Calculated properties

r²SCAN+rVV10 predicts that the etch step (*O)2SiF2 + CF4(g) → (*O)SiF3 + *OCF3 (CF4 breaking the Si-O back bond; once the site has reacted with 1 HF) on α-cristobalite SiO2(101) surface with a coverage of 4.9 F/nm² (1.63 nm² cell) (remark: so low a frequency is only rough) has a lower bound on the transition state's imaginary frequency of 189 cm-1. r²SCAN+rVV10 predicts that the etch step (*Si)(*SiH)2SiH + CF2(g) → (*SiH)2SiH-CF2-*Si (CF2 inserting into the Si-Si back bond) on H-terminated Si(110) (one H per surface Si atom) (1.25 nm² cell) (remark: so low a frequency is only rough) has a lower bound on the transition state's imaginary frequency of 105 cm-1. r²SCAN+rVV10 predicts that the reaction Si3H8(g) + H* → SiH3* + Si2H6(g) (exchange with a surface group; the molecule's Si atom gives one of its own H atoms to the leaving group, and takes the surface's) at a surface Ge atom on H-covered Ge(001)-2×1 (2.56 nm² cell) has a lower bound on the transition state's imaginary frequency of 72 cm-1. r²SCAN+rVV10 gives the reaction GeH4(g) + H* → GeH3* + H2(g) (exchange with a surface group; the molecule's Ge atom gives one of its own H atoms to the leaving group, and takes the surface's) at a surface Si atom on H-covered Si(001)-2×1, with one P atom just under the site (2.36 nm² cell) (remark: the saddle covers only part of the step) a lower bound on the transition state's imaginary frequency of 1141 cm-1. r²SCAN+rVV10 gives the reaction TiI4 → TiI3* + I* on pristine Ru(0001) (1.01 nm² cell) a lower bound on the transition state's imaginary frequency of 20 cm-1 and a zero-point correction to the transition-state energy (relative to the separated reactants) of 0.00 eV. r²SCAN+rVV10 gives the etch step *OH + *OH → *O + H2O(g) (H2O forming from OH and a neighbouring OH; once the site has reacted with 2 HBr) on bare α-Al2O3(0001) (1.37 nm² cell) (remark: so low a frequency is only rough) a lower bound on the transition state's imaginary frequency of 154 cm-1. r²SCAN+rVV10 gives the reaction Si2H6(g) + H* → SiH3* + SiH4(g) (exchange with a surface group; the molecule's Si atom gives one of its own H atoms to the leaving group, and takes the surface's) at a surface Ge atom next to Si on Si(001)-(2×1)-H surface (2.36 nm² cell) a lower bound on the transition state's imaginary frequency of 118 cm-1. r²SCAN+rVV10 predicts that the reaction C2F3O2* + H* → CF3COOH at a full inhibitor layer of CF3COOH (bound by CF3COOH + OH* → C2O2F3* + H2O; 4.2 per nm²) on a-HfO2 slab with 6.7 surface OH per nm² (1.19 nm² cell) (remark: one patch of a glass that a learned potential made) has a lower bound on the transition state's imaginary frequency of 103 cm-1 and a zero-point correction to the activation barrier of -0.01 eV. r²SCAN+rVV10 predicts that the etch step *Al + *NH2 + HI(g) → *Al-I + NH3(g) (HI turning NH2 into NH3) on AlN(0001) with NH2 and NH3 coadsorbed on first-layer Al at fractional coverages of 0.75 and 0.25, respectively (1.00 nm² cell) (remark: the polar slab has an unscreened field; the saddle covers only a later part of the step; the saddle may be that of another motion; so low a frequency is only rough) has a lower bound on the transition state's imaginary frequency of 96 cm-1. r²SCAN+rVV10 gives the etch step (*N)3Si(NH2) + HCl(g) → (*N)3SiCl + NH3(g) (HCl replacing NH2) on amorphous Si3N4 with 4.3 NH2 and 4.3 NH per nm² (at the Si that starts bonded to N at 1.73, N at 1.73, N at 1.79 and N at 1.79 Å, whose 1.73 Å bond breaks, 1.16 nm² cell) (remark: one patch of a glass that a learned potential made; one site of one small amorphous model; the saddle covers only a later part of the step; the surface is metastable, as it has a lower form; so low a frequency is only rough) a lower bound on the transition state's imaginary frequency of 123 cm-1. r²SCAN+rVV10 gives the etch step *Ga + *OH + HF(g) + NH3(g) → *Ga-F + H2O(g) + NH3(g) (HF turning OH into H2O, with NH3 as the proton's relay, with its F going to Ga) on amorphous InGaZnO4 with 6.9 OH per nm² (1.16 nm² cell) (remark: one patch of a glass that a learned potential made; the saddle covers only a later part of the step; the surface is metastable, as it has a lower form) a lower bound on the transition state's imaginary frequency of 170 cm-1. r²SCAN+rVV10 gives the reaction O-H* + MoO2Cl2 → O-MoOCl2(OH)* on 4H-SiC(0001) with 1 ML of OH (one atop each surface Si) (0.98 nm² cell) (remark: an unconfirmed saddle; on the hexagonally stacked one of this polytype's two terraces) a lower bound on the transition state's imaginary frequency of 1033 cm-1.